DFT results

With SevenNet-0+D3(BJ) (machine-learned potential), we obtain for ordered CsMg0.5Cd0.5AgS2 in C222 a GH of 9.91 GPa, a VRH-averaged elastic modulus E of 26.01 GPa, a VRH Poisson's ratio of 0.312, a longitudinal sound velocity vl (polycrystalline) of 2.812 km s⁻¹, an aggregate shear-wave velocity VS of 1.469 km s⁻¹ and a ΘD (elastic) of 163.1 K.
With PBEsol, we obtain for TaMoW4 in C2/m a density of electronic states g(E) within roughly 0.2 eV on either side of the Fermi level of 0.414 states/eV per atom.
Calculations on tantalum diarsenide (TaAs2) in C2/m (+2% biaxial strain in the (001) plane) with r²SCAN yield a largest Ta–ligand distance in the first coordination shell of 3.490 Å and a lattice strain Δd/d0 of the (001) planes of -1.067 %.
With PBEsol, we obtain for MgY2Ag in P4/mmm a ΔHf of -0.22 eV atom⁻¹.